Computed values

Task: estimate the PBEsol ΔSCF on r²SCAN+rVV10 geometries result for a Cl atom (in Cl4W; bonded to W, and to Ru of the surface; one of 3 alike) of reacted WCl6 (split into Cl4W (on Ru) and 2 × Cl (on Ru)) on bare Ru(0001) (coverage 0.99 per nm²) (remark: its lab check passed, but had no case like this; other products may be lower).
Answer: Cl 2p3/2 core-level binding energy relative to E$_{F}$ (calibrated against one experimental peak) 198.93 eV

Task: estimate the HSE06 ΔSCF on r²SCAN+rVV10 geometries result for a Cl atom (in Cl3Si; bonded to Si; one of 2 alike) of the adsorbed product of the step SiCl4 → SiCl3* + Cl* on bare monoclinic HfO2(-111) (coverage 0.76 per nm²) (remark: its lab check passed, but had no case like this; the product may have lower forms).
Answer: E$_{B}$(Cl 2p3/2) (adsorbate-free surface E$_{vac}$ = 0, calibrated to one experimental line) 205.65 eV

Task: estimate the PBEsol ΔSCF on r²SCAN+rVV10 geometries result for a Cl atom (in ClF, which has no bond to the surface; bonded to F) of reacted ClF3 (split into ClF (with no bond to the surface) and 2 × F (on Ge)) on Ge(100)-(2×1) slab with one OH at the same end of every dimer in a row and one H at the opposite end (surface coverage 0.78 nm⁻²) (remark: other products may be lower; less sure, as electrons probably drifted into a level that the hole pulls down; a charge-transfer final state, so the main line may lie higher).
Answer: E$_{B}$(Cl 2p3/2) (adsorbate-free surface E$_{vac}$ = 0, calibrated to one experimental line) 204.11 eV

Q: What does r²SCAN ΔSCF on r²SCAN+rVV10 geometries give for a Cl atom (in Cl5Si2; bonded to Si; one of 5 alike) of the adsorbed product of the step N-H* + Si2Cl6 → N-Si(SiCl3)Cl2* + HCl (SiCl3 = trichlorosilyl) on NH$_{2}$-functionalized α-cristobalite SiO$_{2}$(101) (4.9 groups/nm²) (surface coverage 0.61 nm⁻²) (remark: its lab check passed, but had no case like this; one of several forms of this termination; the surface is metastable, as it has a lower form; the product may have lower forms)?
A: The E$_{B}$(Cl 2p3/2) (adsorbate-free surface E$_{vac}$ = 0, calibrated to one experimental line) is 204.91 eV.